DFT results

Crystal & Space group & System & Functional & Result \\
\hline
Hf2GeN & P63/mmc & - & vdW-DF3-opt2 & density of states N(E) averaged over approximately E$_{F}$ ± 0.4 eV 0.391 states/eV per atom \\
Sc$_{5}$Ga$_{2}$Si & Fmmm & neutral Ga$_{Sc}$ defect (14-fold site), 32-atom cell & HISS & density of states N(E) averaged over approximately E$_{F}$ ± 0.4 eV 0.557 states/eV per atom \\
Sc$_{4}$ZrN$_{4}$ & I4/m & In$_{Sc}$ defect, 1 in 16 & HSEsol+SOC & density of states N(E) averaged over approximately E$_{F}$ ± 0.4 eV 0.286 states/eV per atom \\
PrPd3S4 & Pm-3n & - & DFT (PBEsol) & density of states N(E) averaged over approximately E$_{F}$ ± 0.4 eV 0.836 states/eV per atom; spin polarisation near the Fermi level 65.39 %; maximum local spin moment 1.862 Bohr magnetons \\
CaPt$_{3}$B & P$\bar{3}$1m & neutral B$_{i}$ defect, 30-atom cell & r2SCAN+SOC & density of states N(E) averaged over approximately E$_{F}$ ± 0.4 eV 0.317 states/eV per atom \\
Ti$_{3}$WSi$_{8}$ & C222 & neutral Va$_{Ti}$ defect (site 1 of 2), 24-atom cell & SCAN & density of states N(E) averaged over approximately E$_{F}$ ± 0.4 eV 0.303 states/eV per atom \\
Fe$_{2}$Si & P$\bar{3}$m1 & Al$_{Si}$ defect, 1 in 12 & DFT (PBEsol) & density of states N(E) averaged over approximately E$_{F}$ ± 0.4 eV 0.696 states/eV per atom; spin polarisation near the Fermi level 24.11 %; total spin moment per cell 23.14 Bohr magnetons; maximum local spin moment 2.522 Bohr magnetons \\
TiAg$_{3}$Zn$_{12}$ & P4/mmm & Cd$_{Ag}$ defect (site 1 of 2), 1 in 6 & r2SCAN meta-GGA & density of states N(E) averaged over approximately E$_{F}$ ± 0.4 eV 0.296 states/eV per atom \\
SnPtSe$_{4}$ & P$\bar{3}$m1 & - & r2SCAN meta-GGA & density of states N(E) averaged over approximately E$_{F}$ ± 0.4 eV 0.109 states/eV per atom \\
C15 ScIr2 & Fd-3m & - & TPSS & density of states N(E) averaged over approximately E$_{F}$ ± 0.4 eV 0.792 states/eV per atom \\
NbCr & Pm$\bar{3}$m & - & r2SCAN+rVV10 & density of states N(E) averaged over approximately E$_{F}$ ± 0.4 eV 1.014 states/eV per atom \\
Ba$_{2}$Au$_{3}$Zn$_{4}$Ge & P$\bar{4}$m2 & neutral Au$_{i}$ defect, 30-atom cell & r2SCAN meta-GGA & density of states N(E) averaged over approximately E$_{F}$ ± 0.4 eV 0.401 states/eV per atom \\
Nb$_{4}$W$_{5}$ & I4/mmm & - & r2SCAN+D3(BJ)-ATM & density of states N(E) averaged over approximately E$_{F}$ ± 0.4 eV 0.612 states/eV per atom \\
Ag$_{14}$GaGe & Amm2 & neutral O$_{i}$ defect, 32-atom cell & r2SCAN meta-GGA & density of states N(E) averaged over approximately E$_{F}$ ± 0.4 eV 0.259 states/eV per atom \\
La$_{2}$Pd$_{3}$AgP$_{4}$ & C222 & Pt$_{Pd}$ defect (4-fold site), 1 in 9 & vdW-DF2 & density of states N(E) averaged over approximately E$_{F}$ ± 0.4 eV 0.426 states/eV per atom \\
hexagonal TaB$_{2}$ & - & Au$_{Ta}$ defect, 1 in 24 & r2SCAN+SOC & density of states N(E) averaged over approximately E$_{F}$ ± 0.4 eV 0.292 states/eV per atom \\